| formula | symmetry | system | method | remark | result |
|---|---|---|---|---|---|
| MgHfIr2 | No. 123 | - | r2SCAN | - | cell parameter a 3.222 Å; unit cell dimension c 6.199 Å; density 15.15 g/cm³; mean nearest-neighbour (NN) spacing 2.755 Å; shortest interatomic distance 2.754 Å |
| Co2ZrSi2 | No. 139 | Zn_Zr, 1 out of 5 | TM | doubtful: it includes the strain energy of another functional's geometry | energy of substitution 4.1 eV |
| Ta2Cr | I4/mmm | (001) surface, 14.5 Å film | r2SCAN+rVV10 | - | electronic DOS in a window of about ±0.2 eV centered on the Fermi energy 0.810 states/eV per atom |
| Ba2SrGaO | No. 123 | - | r2SCAN | - | cell parameter a 5.497 Å; unit cell dimension c 5.022 Å; density 4.901 g/cm³; mean nearest-neighbour (NN) spacing 2.849 Å; mean separation ⟨d⟩ between gallium and its 12 closest neighbors 3.778 Å |
| Ta3MoAs4P4 | No. 8 | neutral Va_Ta (next to 5 As, 3 P and 3 Ta), cell size N_atoms = 36 | HSEsol | - | electronic DOS in a window of about ±0.4 eV centered on the Fermi energy 0.249 states/eV per atom |
| Ag8Cu | No. 162 | - | BEEF-vdW | - | electronic DOS in a window of about ±0.2 eV centered on the Fermi energy 0.241 states/eV per atom |
| Sr2MgZn | Fm-3m | - | r2SCAN | - | E_form -0.1 eV atom⁻¹ |
| NaN3 | R-3m | P substituting for N (4-fold site), 1 in 39 | SevenNet-0 (machine-learned potential) | - | energy of substitution 2.0 eV |